Relaxed structures from a DFT study of an O vacancy near the interface of orthorhombic Hf0.5Zr0.5O2(100) on amorphous Al2O3

They can include metastable forms and reference structures, such as a clean host or a free molecule. Learned potentials proposed many of the starting structures, and made any amorphous part.

A periodic cell (Al108Hf50O361Zr50, charge +1, net moment 1 μB), relaxed in HSE06:
569
Lattice="11.3553 11.343 0 -11.2586 11.343 0 0 0 24.4208" pbc="T T T"
O -7.695 8.178 0.112
O 3.621 8.178 0.122
O -3.772 8.672 0.098
O 7.535 8.682 0.103
O -6.823 10.776 0.096
O 4.482 10.777 0.089
O -5.049 12.943 0.108
O 6.253 12.939 0.098
O -4.149 15.316 0.083
O 7.16 15.309 0.053
O 1.392 3.393 0.2
O -2.679 6.105 0.175
O 1.433 14.739 0.164
O -6.557 15.842 0.237
O 4.749 15.836 0.228
O -2.625 17.455 0.167
O -1.234 10.079 0.385
O 10.074 10.076 0.38
O -0.173 6.464 0.523
O -9.498 10.991 0.516
O 1.807 10.995 0.517
O -2.304 13.531 0.469
O 9.018 13.528 0.486
O -0.119 17.807 0.509
Zr -4.897 11.114 0.948
Zr 6.41 11.111 0.945
Zr 4.194 17.728 1.048
Zr 4.147 6.386 1.064
Zr 1.958 12.987 1.131
Zr -2.386 15.602 1.15
Zr -2.442 4.25 1.153
Zr -0.206 8.32 1.23
Zr -9.344 12.976 1.15
Zr -0.158 19.664 1.22
Hf 1.073 5.071 1.435
Hf 1.127 16.411 1.412
Hf -3.754 7.215 1.502
Hf -8.062 9.732 1.461
Hf 3.244 9.736 1.463
Hf -1.394 11.964 1.547
Hf -5.717 14.391 1.473
Hf 5.585 14.387 1.462
Hf -3.704 18.561 1.502
Hf 9.914 11.963 1.55
O -7.478 13.174 1.815
O 3.824 13.171 1.803
O -3.153 10.962 1.96
O 8.154 10.961 1.959
O -0.664 4.055 2.087
O 1.535 8.613 2.077
O -0.608 15.391 2.073
O 1.58 19.955 2.07
O -5.382 6.192 2.235
O 5.928 6.194 2.244
O -1.858 7.928 2.419
O -1.806 19.273 2.414
O 0.411 1.148 2.494
O 2.799 5.649 2.533
O -6.224 10.223 2.466
O 5.084 10.221 2.461
O 0.461 12.491 2.486
O 2.844 16.993 2.515
O -3.95 14.763 2.575
O 7.351 14.761 2.561
O -7.455 8.009 2.733
O 3.853 8.009 2.74
O -5.204 12.567 2.714
O 6.1 12.565 2.706
O 1.621 3.409 2.804
O -2.944 5.674 2.798
O 1.674 14.75 2.784
O -2.89 17.02 2.793
O -0.755 10.299 2.869
O -0.705 21.64 2.868
O 0.382 6.418 3.104
O -4.208 8.556 3.096
O 7.101 8.555 3.099
O -8.662 10.962 3.11
O 2.647 10.955 3.116
O 0.43 17.756 3.093
O -1.864 13.126 3.202
O 9.442 13.125 3.207
O -6.376 15.303 3.222
O 4.928 15.301 3.212
Zr -2.513 9.658 3.704
Zr 8.796 9.658 3.704
Zr -6.912 11.982 3.726
Zr 4.394 11.98 3.723
Zr -0.163 2.895 3.784
Zr 2.113 7.432 3.791
Zr -0.11 14.237 3.775
Zr 2.158 18.774 3.782
Zr -4.719 5.133 3.858
Zr -4.664 16.476 3.863
Hf 3.074 4.089 4.121
Hf -1.424 6.371 4.076
Hf 5.331 8.649 4.088
Hf -5.979 8.653 4.083
Hf -10.505 10.899 4.099
Hf 0.803 10.898 4.098
Hf -3.698 13.192 4.079
Hf 7.606 13.189 4.075
Hf 3.121 15.431 4.11
Hf -1.371 17.715 4.072
O -3.568 11.123 4.633
O 7.737 11.121 4.632
O -8.063 13.371 4.639
O 3.242 13.371 4.63
O -1.288 4.346 4.675
O -5.85 6.622 4.706
O 5.46 6.62 4.715
O 0.961 8.867 4.658
O -1.238 15.687 4.667
O 1.007 20.208 4.651
O 0.156 1.285 5.127
O 2.419 5.831 5.132
O -2.084 8.106 5.087
O -6.609 10.393 5.116
O 4.698 10.392 5.114
O 0.206 12.628 5.122
O 2.468 17.174 5.12
O -2.034 19.447 5.084
O -4.315 14.883 5.191
O 6.991 14.882 5.182
O 1.32 3.549 5.418
O -3.206 5.833 5.381
O -7.744 8.125 5.382
O 3.566 8.124 5.39
O -0.918 10.371 5.444
O -5.442 12.642 5.381
O 5.863 12.641 5.375
O 1.37 14.892 5.409
O -3.154 17.175 5.38
O -0.873 21.713 5.442
O -0.171 6.58 5.812
O -4.67 8.866 5.795
O 6.637 8.864 5.799
O -9.204 11.097 5.828
O 2.103 11.096 5.83
O -2.403 13.381 5.824
O 8.901 13.38 5.823
O 4.403 15.649 5.837
O -0.12 17.923 5.807
O -6.905 15.647 5.85
Zr -2.559 4.086 6.41
Zr 4.232 6.364 6.412
Zr -0.293 8.632 6.402
Zr -4.79 10.9 6.387
Zr 6.512 10.9 6.386
Zr -9.302 13.129 6.404
Zr 2.005 13.13 6.402
Zr -2.504 15.43 6.41
Zr 4.279 17.709 6.403
Zr -0.246 19.975 6.4
Hf 0.965 5.147 6.725
Hf -3.541 7.425 6.71
Hf -8.045 9.698 6.738
Hf 3.26 9.698 6.743
Hf -1.275 11.96 6.722
Hf 10.027 11.959 6.72
Hf -5.758 14.218 6.748
Hf 5.544 14.219 6.741
Hf 1.016 16.489 6.721
Hf -3.492 18.765 6.71
O -0.727 3.997 7.313
O -5.228 6.276 7.258
O 6.081 6.273 7.269
O 1.536 8.597 7.312
O -2.988 10.833 7.318
O 8.314 10.832 7.318
O -7.475 13.075 7.317
O 3.832 13.069 7.306
O -0.674 15.339 7.308
O 1.584 19.947 7.306
O 0.455 1.115 7.731
O 2.735 5.666 7.715
O 0.508 12.46 7.729
O 2.783 17.016 7.708
O -1.779 7.956 7.761
O -6.253 10.209 7.792
O 5.052 10.205 7.793
O -3.989 14.76 7.766
O 7.311 14.759 7.756
O -1.732 19.3 7.759
O -2.858 5.675 7.988
O -7.407 7.961 8.005
O 3.897 7.957 8.017
O -0.658 10.205 8.038
O -5.11 12.499 8.042
O 6.191 12.498 8.04
O -2.803 17.019 7.986
O -0.614 21.548 8.034
O 1.614 3.387 8.053
O 1.663 14.738 8.055
O 0.438 17.647 8.448
O 0.389 6.304 8.454
O -4.132 8.525 8.451
O 7.175 8.519 8.456
O -8.609 10.822 8.496
O 2.696 10.82 8.499
O -1.844 13.12 8.481
O 9.456 13.118 8.479
O -6.344 15.327 8.5
O 4.954 15.335 8.485
Zr -0.198 2.86 9.041
Zr -4.681 5.163 9.005
Zr 2.125 7.38 9.012
Zr -6.86 11.919 9.041
Zr 4.441 11.924 9.043
Zr -0.142 14.208 9.045
Zr -4.618 16.499 9.012
Zr 2.178 18.728 9.007
Zr -2.456 9.713 9.081
Zr 8.85 9.712 9.078
Hf -1.423 6.396 9.347
Hf -10.475 10.808 9.289
Hf 0.83 10.814 9.295
Hf -1.365 17.736 9.348
Hf 3.107 3.992 9.357
Hf -5.915 8.574 9.403
Hf 5.395 8.569 9.406
Hf -3.639 13.194 9.419
Hf 7.657 13.194 9.414
Hf 3.155 15.351 9.364
O -5.922 6.538 9.834
O 5.378 6.522 9.844
O 0.964 8.818 9.937
O 3.267 13.319 9.947
O 1 20.155 9.925
O -1.201 4.38 10.011
O -3.573 11.174 9.981
O 7.731 11.173 9.983
O -8.031 13.307 9.968
O -1.171 15.714 9.999
O 2.458 5.716 10.246
O 2.507 17.08 10.243
O 0.205 1.182 10.302
O 0.262 12.534 10.299
O 7.079 14.936 10.337
O -1.999 8.119 10.418
O -4.226 14.931 10.355
O -1.946 19.46 10.415
O -3.235 5.888 10.544
O -6.552 10.334 10.508
O 4.754 10.327 10.502
O -3.179 17.227 10.542
O -0.984 10.431 10.636
O 10.32 10.428 10.63
O 1.317 3.452 10.692
O 3.541 8.047 10.687
O -7.77 8.065 10.67
O -5.5 12.685 10.718
O 5.798 12.686 10.722
O 1.368 14.827 10.719
O -4.514 8.902 11.005
O 6.789 8.892 11.011
O -0.177 6.628 11.169
O -9.183 10.924 11.195
O 2.138 10.935 11.2
O -2.345 13.372 11.162
O 8.953 13.386 11.152
O 4.414 15.584 11.236
O -0.124 17.965 11.178
O -6.908 15.565 11.263
Zr -9.379 12.89 11.521
Zr 1.931 12.914 11.524
Zr -2.701 4.169 11.647
Zr 4.124 6.261 11.636
Zr 4.152 17.625 11.642
Zr -0.24 8.749 11.65
Zr -4.783 10.857 11.697
Zr 6.521 10.856 11.702
Zr -2.616 15.505 11.65
Zr -0.183 20.104 11.65
Hf 0.795 5.041 11.82
Hf 0.861 16.408 11.884
Hf -3.434 7.421 11.967
Hf -3.363 18.759 11.957
Hf -7.903 9.542 12.122
Hf 3.388 9.551 12.096
Hf 10.057 11.956 12.149
Hf -1.234 11.96 12.173
Hf -5.905 14.054 12.22
Hf 5.364 14.069 12.221
O 5.925 6.821 12.341
O -5.411 6.855 12.347
O -0.872 4.187 12.649
O 2.291 5.953 12.726
O -2.865 10.71 12.717
O 8.449 10.687 12.696
O -0.79 15.477 12.656
O 2.4 17.298 12.735
O 1.524 8.511 12.802
O -7.861 13.289 12.817
O 3.463 13.315 12.77
O 1.562 19.908 12.798
O 0.379 1.655 12.921
O 0.446 12.993 12.926
O -4.146 14.718 12.962
O 7.13 14.735 12.963
O -3.014 5.713 13.101
O -1.644 8.105 13.133
O -0.173 10.341 13.104
O -2.928 17.051 13.094
O -1.564 19.444 13.133
O -0.131 21.722 13.11
O -6.097 9.801 13.185
O 5.193 9.787 13.177
O 6.157 12.247 13.217
O -5.171 12.258 13.206
O -7.495 7.731 13.447
O 3.872 7.643 13.464
O 1.344 3.881 13.814
O -3.927 8.275 13.824
O 7.408 8.258 13.823
O -1.895 1.996 13.87
Al -0.38 3.011 13.886
Al -5.682 7.815 13.898
Al 5.668 7.769 13.9
O 2.863 10.37 13.917
O -8.423 10.476 13.908
O -1.812 13.323 13.906
Al -0.277 14.335 13.947
O 1.427 15.228 13.923
Al 2.885 2.967 14.138
Al 2.252 7.132 14.053
Al -2.662 9.534 14.079
Al 8.688 9.522 14.068
Al 2.154 18.535 14.057
Al 1.191 9.849 14.185
Al 2.933 14.234 14.2
O -6.827 15.124 14.165
O 4.446 15.142 14.152
Al 1.26 21.306 14.19
Al -3.318 14.077 14.361
Al 7.951 14.068 14.351
O 0.375 17.75 14.484
Al -3.546 17.09 14.746
Al -3.637 5.726 14.753
O -5.384 6.082 14.8
O 5.949 6.059 14.804
Al -1.191 7.4 14.78
Al -4.876 11.685 14.837
Al -1.058 18.739 14.754
Al 6.444 11.668 14.85
Al 4.237 9.915 14.993
Al -7.099 9.95 15.027
Al 4.495 5.153 15.236
Al 4.511 16.524 15.205
O 2.71 5.683 15.335
O 1.519 8.258 15.282
O -3.566 10.552 15.273
O 7.786 10.552 15.253
O 1.628 19.828 15.297
O -3.166 4.129 15.406
O -1.329 9.097 15.417
O -3.14 15.49 15.411
Al 1.018 16.33 15.404
O 2.804 17.189 15.359
O -1.186 20.447 15.391
O -6.03 8.537 15.501
O 5.309 8.51 15.489
O -4.247 13.156 15.482
O 7.045 13.155 15.495
O 2.378 13.391 15.533
O -0.459 3.794 15.609
O 0.791 10.899 15.638
O -10.487 11.109 15.625
O -0.442 15.228 15.587
O 2.139 2.611 15.721
Al 1.261 4.343 15.678
O -2.321 17.971 15.73
O -2.447 6.626 15.753
O 5.056 11.293 15.805
O -6.28 11.367 15.789
O 3.236 9.853 16.496
Al 1.704 12.193 16.494
Al -9.675 12.448 16.523
O -8.056 9.946 16.56
Al -0.312 9.959 16.608
Al -0.196 21.38 16.565
Al -1.923 3.947 16.68
Al -1.872 15.337 16.66
Al 2.187 8.579 16.941
Al 8.239 10.305 16.943
O 4.461 4.905 16.991
Al 6.143 8.15 17.004
Al -5.187 8.154 17.013
Al -3.104 10.298 16.96
O 4.477 16.237 16.956
Al 2.263 19.999 16.964
Al -3.913 13.332 17.177
Al 7.372 13.329 17.192
O 1.213 16.586 17.225
O -2.237 2.308 17.33
O 7.872 8.637 17.328
O -2.164 13.673 17.266
O 1.259 5.057 17.353
O -4.672 6.459 17.449
O -3.452 8.627 17.352
O 9.832 10.918 17.42
O -4.588 17.809 17.431
O -1.502 10.905 17.453
Al 4.326 10.947 17.485
Al -6.977 11.046 17.485
Al 2.962 17.015 17.484
Al 2.968 5.63 17.619
Al -2.758 6.868 17.691
O 7.339 11.625 17.729
O 0.521 12.7 17.733
Al -2.686 18.233 17.675
O 0.42 1.443 17.8
O 3.089 7.354 17.78
O 0.708 9.14 17.801
O -3.952 11.646 17.751
O 2.82 11.905 17.843
O -8.47 12.115 17.765
O 3.135 18.733 17.777
O 0.768 20.549 17.803
O -5.949 9.448 17.926
O 5.34 9.4 17.934
O -4.796 14.576 17.856
O 6.488 14.573 17.88
Al -5.275 16.209 17.922
Al 5.967 16.202 17.918
O -2.293 5.065 17.988
O -2.26 16.429 17.988
Al -1.143 12.544 18.196
O -0.962 7.127 18.256
Al 10.108 12.505 18.32
O -0.922 18.505 18.256
Al 0.221 5.825 18.611
Al 0.265 17.204 18.603
O 5.097 11.629 18.994
O -6.208 11.683 18.983
Al 1.682 12.403 19.161
Al -9.611 12.464 19.17
Al 0.049 8.315 19.311
O 3.137 16.69 19.304
Al 0.084 19.698 19.29
O 3.165 5.363 19.403
Al 6.927 11.458 19.438
O 1.231 6.981 19.48
Al -4.376 11.458 19.46
O 1.256 18.364 19.488
Al -6.315 9.22 19.603
Al 5.013 9.221 19.627
O -3.32 6.794 19.721
O 1.717 14.168 19.732
O -5.362 16.28 19.684
O 5.884 16.278 19.683
O -3.267 18.154 19.727
O -1.108 2.16 19.828
O 1.689 2.865 19.784
O -0.457 4.748 19.816
Al 3.067 7.257 19.823
O -8.091 9.205 19.829
O -1.069 13.434 19.764
O -0.403 16.07 19.773
Al 3.098 18.592 19.764
O -6.317 7.483 19.863
O 5.007 7.485 19.891
O 3.233 9.194 19.858
O 8.884 11.56 19.916
Al -2.266 5.139 19.974
O -10.774 11.213 19.967
O 0.52 11.163 19.973
O -2.512 11.501 20.045
Al -2.213 16.48 19.964
O -1.47 8.886 20.141
O -1.434 20.26 20.131
Al 3.089 15.217 20.238
O -3.211 3.715 20.321
Al 3.066 3.885 20.316
Al -5.005 6.456 20.341
O 4.486 14.165 20.326
O -3.125 15.034 20.32
Al 6.322 6.462 20.359
O -4.925 10.04 20.358
O 6.434 10.034 20.356
Al 4.47 12.409 20.434
O -4.463 12.98 20.362
O 6.868 12.968 20.354
O -6.798 14.19 20.377
Al 0.125 14.529 20.401
Al 0.095 3.223 20.454
O -8.481 11.884 20.459
O 2.795 11.875 20.499
Al -6.8 12.434 20.451
Al -4.969 14.73 20.516
Al 6.307 14.718 20.483
Al -2.666 13.302 20.641
Al 8.644 13.347 20.642
Al -9.247 10.252 20.736
Al -1.073 10.584 20.659
Al 10.266 10.596 20.658
Al 2.049 10.231 20.751
O 0.834 8.916 20.971
O 0.857 20.315 20.966
Al -2.346 19.047 21.148
Al -2.403 7.695 21.156
O -1.998 5.993 21.584
O -1.933 17.339 21.568
O 3.034 7.179 21.827
O 3.076 18.527 21.803
O 2.548 15.638 21.929
O 2.508 4.303 21.985
O -3.572 8.718 22.029
O 7.74 8.712 22.037
O -6.268 11.65 21.974
O 5.035 11.639 21.956
O -4.894 6.259 22.079
Al -4.997 10.304 22.113
Al 6.313 10.306 22.11
O 0.257 14.1 22.114
O -4.837 17.601 22.095
O 0.218 2.769 22.155
O -4.997 14.87 22.317
O 6.271 14.86 22.293
Al 0.26 8.12 22.417
O -8.523 10.109 22.407
O 2.775 10.099 22.423
O -1.011 10.556 22.411
O 10.275 10.584 22.408
O -2.517 13.401 22.405
O 8.778 13.41 22.409
O 0.517 17.708 22.441
Al 0.322 19.465 22.402
O 0.462 6.362 22.456
O -6.015 8.896 22.561
O 5.295 8.897 22.555
Al 2.174 17.249 22.642
Al 2.119 5.916 22.675
Al -7.719 8.562 22.805
Al 3.594 8.564 22.819
O -1.45 7.989 22.904
Al 1.83 14.325 22.914
O -1.39 19.339 22.888
Al 1.785 2.987 22.955
Al -4.719 7.784 23.111
Al 6.592 7.787 23.118
Al -7.623 11.487 23.118
Al 3.681 11.486 23.108
Al -1.251 6.002 23.308
Al -1.195 17.348 23.293
Al -1.13 2.471 23.432
Al -2.47 9.58 23.411
Al 8.838 9.585 23.406
O -3.891 10.866 23.401
O 7.418 10.871 23.392
O -8.533 12.945 23.401
O 2.77 12.946 23.388
Al -3.932 13.841 23.438
Al -1.074 13.816 23.416
Al 7.338 13.843 23.404
Al -5.195 16.33 23.428
Al 6.102 16.327 23.41
O -1.271 4.226 23.792
O 0.805 8.941 23.84
Al 0.236 10.68 23.824
O -1.222 15.57 23.781
O 0.856 20.292 23.826
Al 0.281 22.027 23.821
O -0.176 1.096 24.242
O -0.131 12.441 24.236
O -5.386 6.686 24.335
O 5.926 6.694 24.348
O 2.419 5.838 24.398
O 2.474 17.171 24.368
